Compound, Space group, System, Method, Result
Ag3Cu9Sn4, Pm, +1.5% uniaxial strain along [001], SevenNet-l3i5 (machine-learned potential), "energy relative to the unstrained cell 0.485 meV/atom; uniaxial stress, positive in tension 0.655 GPa"
Zn5Se2Te3, R3m, -3.6% biaxial strain in the (0001) plane, MACE-MPA-0 (machine-learned potential), "energy relative to the unstrained cell 23.10 meV/atom; mean in-plane stress, positive in tension -3.906 GPa"
MgZnPI, -, "sheet, +1% uniaxial strain in its plane, at right angles to a shortest lattice vector", LDA, "energy relative to the unstrained cell 0.608 meV/atom; uniaxial stress, positive in tension 0.602 N/m"
Rb2GeS3, C2/m, "(100) biaxial strain, ε = +1%", PBE, "energy relative to the unstrained cell 0.166 meV/atom; mean in-plane stress, positive in tension 0.286 GPa"
In3GaAs2Sb2, R3m, +0.5% uniaxial strain along [11-20], PBE, "energy relative to the unstrained cell 0.110 meV/atom; uniaxial stress, positive in tension 0.267 GPa"
Ga4N2PAs, I-42m, "(110) biaxial strain, ε = +3%", r2SCAN, "energy relative to the unstrained cell 21.44 meV/atom; mean in-plane stress, positive in tension 6.851 GPa"
2H-SiC, P63mc, -2% biaxial strain in the (0001) plane, GFN1-xTB (tight binding), "energy relative to the unstrained cell 14.39 meV/atom; mean in-plane stress, positive in tension -10.49 GPa"
SnPbSeTe, P4/mmm, "+3% uniaxial strain along [001], other dimensions held", r2SCAN, "energy relative to the unstrained cell 9.229 meV/atom; uniaxial stress, positive in tension 2.992 GPa"
InKCs2I6, Fm-3m, "(001) biaxial strain, ε = -2.4%", PBEsol, "energy relative to the unstrained cell 6.032 meV/atom; mean in-plane stress, positive in tension -0.880 GPa"
zinc-blende AlAs, F-43m, +2.25% biaxial strain in the (001) plane, GFN1-xTB (tight binding), "energy relative to the unstrained cell 4.670 meV/atom; mean in-plane stress, positive in tension 1.482 GPa"
Al6GaP7, R3m, uniaxial strain ∥ [1-100]: +1%, MACE-MPA-0+D3(BJ) (machine-learned potential), "energy relative to the unstrained cell 0.743 meV/atom; uniaxial stress, positive in tension 1.186 GPa"
Zn3V, Pm-3m, "-4.5% biaxial strain parallel to (001), zero out-of-plane strain", SevenNet-0 (machine-learned potential), "energy relative to the unstrained cell 52.70 meV/atom; mean in-plane stress, positive in tension -14.71 GPa"
rhombohedral AgBiSe2, R-3m, +1.5% uniaxial strain along [0001], PBE, "energy relative to the unstrained cell 0.706 meV/atom; uniaxial stress, positive in tension 0.605 GPa"
FeNi, C2/m, "(100) biaxial strain, ε = -0.75%", PET-OMat-S (machine-learned potential), "energy relative to the unstrained cell 1.491 meV/atom; mean in-plane stress, positive in tension -2.818 GPa"
VTi3Si2Ge2, Pmmm, "(001) biaxial strain, ε = +0.8%", PBE, "energy relative to the unstrained cell 0.784 meV/atom; mean in-plane stress, positive in tension 1.132 GPa"
Ag3TlSe2, C2/m, "-2.4% biaxial strain parallel to (001), zero out-of-plane strain", PBE, "energy relative to the unstrained cell 7.797 meV/atom; mean in-plane stress, positive in tension -2.209 GPa"
InLiCs2Cl6, P4/mmm, "(001) biaxial strain, ε = +1.6%", MACE-MPA-0 (machine-learned potential), "energy relative to the unstrained cell 1.968 meV/atom; mean in-plane stress, positive in tension 0.606 GPa"
MgCd2, C2/m, "+2% biaxial strain in the (001) plane, other dimensions held", MACE-MPA-0 (machine-learned potential), "energy relative to the unstrained cell 4.332 meV/atom; mean in-plane stress, positive in tension 1.498 GPa"
Ni2Pt5CoFe2, P4mm, "(100) biaxial strain, ε = -0.5%", EAM (force field), "energy relative to the unstrained cell 0.533 meV/atom; mean in-plane stress, positive in tension -1.349 GPa"
Ti4Zr3N7, C2/m, "uniaxially strained by +1.6% along [001], zero transverse strain", PET-OMAD-S (machine-learned potential), "energy relative to the unstrained cell 3.765 meV/atom; uniaxial stress, positive in tension 6.990 GPa"
AlMgSe2I, P2/m, strained +3.6% in shear between [001] and [010], PET-MAD-S 1.6 (machine-learned potential), energy relative to the unstrained cell 1.485 meV/atom; shear stress 0.477 GPa
Co4HfZrSi4, C2/m, "+2% biaxial strain in the (100) plane, other dimensions held", PET-OMAD-S (machine-learned potential), "energy relative to the unstrained cell 13.26 meV/atom; mean in-plane stress, positive in tension 7.760 GPa"
Ge3Si7, Cm, strained +1.5% in shear between [001] and [010], LDA, energy relative to the unstrained cell 0.789 meV/atom; shear stress 0.823 GPa
ZrSi2O6, C2, uniaxial strain ∥ [010]: +1.2%, PET-MAD-S 1.6 (machine-learned potential), "energy relative to the unstrained cell 0.337 meV/atom; uniaxial stress, positive in tension 0.579 GPa"